Simulation summary

## MoTi3C3N (R3m, No. 160), (11-20) face, 7.6 Å film
DFT (LDA) results
remark: doubtful: it includes the strain energy of another functional's geometry
surface energy σ: 3.60 J/m^2